Calculated properties

| compound | symmetry | system | functional | remark | result | expt. |
|---|---|---|---|---|---|---|
| Pd3Au5 | I4/mmm | - | PET-OMat-S (machine-learned potential) | - | lowest ω_opt(Γ) (< 0 if imaginary) 59.86 cm⁻¹ | - |
| SnSSe | - | sheet, +1% biaxial strain in its plane | PBEsol | - | lowest ω_opt(Γ) (< 0 if imaginary) 133.6 cm⁻¹ | - |
| ordered Ge0.5Si0.5O2 | Cmmm | +2.4% uniaxial strain along [100] | r2SCAN | - | lowest ω_opt(Γ) (< 0 if imaginary) 201.3 cm⁻¹; mean electronic dielectric constant ε∞ 3.623 | - |
| BiTaC2 | R3m | - | LDA | - | lowest ω_opt(Γ) (< 0 if imaginary) 61.17 cm⁻¹ | - |
| SiSn | Pmma | -2% uniaxial strain along [010] | LDA | doubtful: the k-mesh, or the interpolation on it, may be too coarse | lowest ω_opt(Γ) (< 0 if imaginary) -50.92 cm⁻¹ | - |
| stannite Cu2CdSnSe4 | I-42m | -2.4% biaxial strain in the (001) plane, other dimensions held | r2SCAN | - | lowest ω_opt(Γ) (< 0 if imaginary) 40.70 cm⁻¹ | - |
| LaAgOS | P4/nmm | - | AM05 | - | lowest ω_opt(Γ) (< 0 if imaginary) 48.70 cm⁻¹ | - |
| ordered Mg0.5Zn0.5F2 | Cmmm | -0.8% uniaxial strain along [010] | PET-MAD-S 1.6 (machine-learned potential) | - | lowest ω_opt(Γ) (< 0 if imaginary) 76.38 cm⁻¹ | - |
| SrCu2Al2O6 | I4/mcm | - | MACE-MPA-0 (machine-learned potential) | - | lowest ω_opt(Γ) (< 0 if imaginary) -41.99 cm⁻¹ | - |
| ilmenite LiNbO3 | - | -2.4% biaxial strain in the (0001) plane | PET-OMat-S (machine-learned potential) | - | lowest ω_opt(Γ) (< 0 if imaginary) 165.3 cm⁻¹ | - |
| PdPt3Ge2Si2 | Pm | - | MACE-MPA-0 (machine-learned potential) | - | lowest ω_opt(Γ) (< 0 if imaginary) 41.03 cm⁻¹ | - |
| hexagonal-diamond Ge | - | - | PBE | - | lowest ω_opt(Γ) (< 0 if imaginary) 52.21 cm⁻¹ | - |
| ordered Si0.5Ge0.25Sn0.25 | R3m | +2.4% uniaxial strain along [1-100] | rVV10 | - | lowest ω_opt(Γ) (< 0 if imaginary) 59.67 cm⁻¹ | - |
| GeGaSbS4 | I-4m2 | - | PET-OMAD-S (machine-learned potential) | - | lowest ω_opt(Γ) (< 0 if imaginary) -91.49 cm⁻¹ | - |
| Ca2NH | P-3m1 | +3% shear strain between [11-20] and [1-100] | PET-OMAD-S (machine-learned potential) | - | lowest ω_opt(Γ) (< 0 if imaginary) 177.7 cm⁻¹ | - |
| GeC | P63mc | on the lattice of SiC | PBE | - | lowest ω_opt(Γ) (< 0 if imaginary) 144.5 cm⁻¹; mean electronic dielectric constant ε∞ 7.297; isotropically averaged refractive index n(λ → ∞) 2.701; double refraction (ne − no) 0.048 | - |
| In3Al2NP4 | R3m | - | PET-OMat-S (machine-learned potential) | - | lowest ω_opt(Γ) (< 0 if imaginary) 40.47 cm⁻¹ | - |
| AlN | P63/mmc | started as NiAs type | PBE | - | lowest ω_opt(Γ) (< 0 if imaginary) 189.8 cm⁻¹; mean electronic dielectric constant ε∞ 5.247; isotropically averaged refractive index n(λ → ∞) 2.291; double refraction (ne − no) 0.041 | AlN (P63mc): electronic permittivity = 4.6, refractive index = 2.1 |
| ordered Hg0.5Zn0.5Se | P3m1 | - | PBEsol | - | lowest ω_opt(Γ) (< 0 if imaginary) 29.59 cm⁻¹ | - |
| ordered Si0.5Ge0.5C | P-6m2 | -2.25% biaxial strain in the (10-10) plane | rev-vdW-DF2 | doubtful | lowest ω_opt(Γ) (< 0 if imaginary) 39.82 cm⁻¹ | - |
| Na2AlBC2 | P-6m2 | at 6 GPa | PBEsol | - | lowest ω_opt(Γ) (< 0 if imaginary) 132.4 cm⁻¹ | - |
| NaLa2FeO6 | R-3 | - | SevenNet-0 (machine-learned potential) | - | lowest ω_opt(Γ) (< 0 if imaginary) 88.11 cm⁻¹ | - |
| Ti2Sn3O10 | P-421m | - | rigid-ion Morse (force field) | - | lowest ω_opt(Γ) (< 0 if imaginary) 91.44 cm⁻¹ | - |
| Hf2Ag | I4/mmm | at 6 GPa | MACE-MPA-0 (machine-learned potential) | - | lowest ω_opt(Γ) (< 0 if imaginary) 118.9 cm⁻¹ | - |